First-principles data

| Crystal | Case | Functional | Remark | Ga 1s XPS binding energy shift (initial-state approximation) referenced to the mean of all Ga sites in the defect-free film [eV] | Ga 1s binding energy shift in the initial-state approximation, relative to the same atom without the defect [eV] |
|---|---|---|---|---|---|
| InGaZnO4 quenched into the amorphous state at 270 K ps⁻¹ | Ga atom (bonded to 4 O; 3.75 Å from the defect) at an O vacancy (charge +2; the missing O was bonded to 1 Ga and 2 Zn; nearest metals Ga at 2.0 Å, Ga at 3.0 Å, Zn at 3.0 Å, Zn at 3.0 Å and Ga at 3.1 Å) | DFT-r2SCAN | not checked against measurements; a learned potential made the glass; includes a lasting rearrangement of the glass; without the cell's charged background, about 0.2 eV higher per unit of positive charge; with the core hole its sign may differ | 0.08 | 0.20 |